DFT results

Calculations on SrAl₄ (I4/mmm, no. 139) with DFT-PBEsol yield a formation energy per atom of -0.22 eV atom⁻¹.
Calculations on the (001) W₂Mo surface (Fmmm, no. 69) (d_slab = 13.5 Å) with PW91+SOC yield a density of states within about 0.2 eV of the Fermi energy of 0.643 states/eV per atom.
Calculations on a neutral nitrogen vacancy in willemite-II Si₃N₄ (supercell size: 56 atoms, chemical potential limit: N-rich) with DFT-PBEsol yield a formation energy of 5.50 eV.
Calculations on the (001) surface of GeSiO4 (P21) (21.1 Å film) with vdW-DF-C09 yield a conduction band minimum below the vacuum level of 5.09 eV.
With DFT (LDA), we obtain for the (11-20) surface of CrMo3C2N2 (P-6m2) (5.6 Å film) (remark: doubtful) a density of states within about 0.2 eV of the Fermi energy of 0.781 states/eV per atom.
With revPBE, we obtain for the (112̄0) SrPtAs surface (P6₃/mmc, no. 194) (d_slab = 6.5 Å) a WF of 3.18 eV.
Calculations on layered hexagonal AlN with HSE06@PBE yield a calculated VBM–CBM gap of 4.47 eV. In the lab, AlN (wurtzite, P63mc) shows a band gap of 6.23 eV (direct).
Calculations on the (101) EuCo₂As₂ surface (I4/mmm, no. 139) (d_slab = 11.1 Å) with DFT-PBEsol (remark: doubtful) yield a density of states within about 0.2 eV of the Fermi energy of 1.166 states/eV per atom and a DOS spin polarization near EF of 54.66 %.
With WC, we obtain for the (112̄0) wurtzite AlP surface (P6₃mc, no. 186) (d_slab = 7.7 Å) (remark: doubtful: it includes the strain energy of another functional's geometry) a surface energy γ of 0.91 J m⁻².
With DFT-PBEsol, we obtain for Pd5PtGe3 (Amm2) a density of states within about 0.4 eV of the Fermi energy of 0.243 states/eV per atom.
With DFT (LDA), we obtain for the (11-20) surface of Al3BiAsSb (P3m1) (6.4 Å film) a valence band maximum below the vacuum level of 5.10 eV.
Calculations on V4Co3Ni5Sn4 (P-43m) with SCAN yield a magnetization M of 0.82 μ_B/atom.